Calculated properties

Compound & System & Method & Remark & Initial-state chemical shift of the Zn 1s binding energy from its mean in the defect-free film [eV] & Initial-state Zn 1s core-level shift (CLS) from the same atom's binding energy in the pristine structure [eV] \\
\hline
Ga-Zn-O in the amorphous phase (Ga:Zn at. ratio 2:1) & Zn atom (bonded to 4 O; to 3 O without the defect; 3.99 Å from the defect) at an O vacancy with one H 4.1 Å away (charge -1; as H on metal; the missing O was bonded to 2 Ga and 1 Zn; the metals nearest to the vacant site are Zn at 1.3 Å, Ga at 1.4 Å, Ga at 2.5 Å, Ga at 3.3 Å and Ga at 3.7 Å) & DFT-r2SCAN & not checked against measurements; a learned potential made the glass; metals trap two of the electrons; includes a lasting rearrangement of the glass; without the cell's charged background, about 0.2 eV higher per unit of positive charge; with the core hole its sign may differ & 0.15 & -0.62 \\
a-InGaZnO (In:Ga:Zn = 1:1:2) & Zn atom (bonded to 4 O; 3.94 Å from the defect) at an O vacancy holding one H (charge +1; as H on metal; the missing O was bonded to 1 Ga and 2 Zn; nearest metals Ga at 1.9 Å, Zn at 1.9 Å, Zn at 2.5 Å, Ga at 3.3 Å and Zn at 3.4 Å) & DFT-r2SCAN & not checked against measurements; a learned potential made the glass; without the cell's charged background, about 0.2 eV higher per unit of positive charge; with the core hole its sign may differ & -0.09 & -0.03 \\
a-InGaZnO (In:Ga:Zn = 1:3:6) & Zn atom (bonded to 4 O; 2.66 Å from the defect) at an O vacancy holding two H (charge +2; as one H on metal and a hydroxyl; the missing O was bonded to 3 In and 1 Zn; nearest metals In at 2.2 Å, In at 2.4 Å, Zn at 2.5 Å, In at 3.1 Å and In at 3.2 Å) & DFT-r2SCAN & not checked against measurements; a learned potential made the glass; without the cell's charged background, about 0.2 eV higher per unit of positive charge; with the core hole its sign may differ & -0.30 & 0.03 \\
a-InGaZnO (In:Ga:Zn = 10:1:1) & Zn atom (bonded to 5 O; to 4 O without the defect; 3.19 Å from the defect) at an O vacancy with one H 2.5 Å away (charge -1; as H on metal; the missing O was bonded to 3 In and 1 Ga; the metals nearest to the vacant site are Ga at 1.6 Å, In at 2.1 Å, In at 2.2 Å, In at 2.4 Å and In at 3.6 Å) & DFT-r2SCAN & not checked against measurements; a learned potential made the glass; the structure isn't a minimum in HSE06; metals trap two of the electrons, and in HSE06 such forms are almost never as stable as charge +1; without the cell's charged background, about 0.2 eV higher per unit of positive charge; with the core hole its sign may differ & -0.09 & -0.12 \\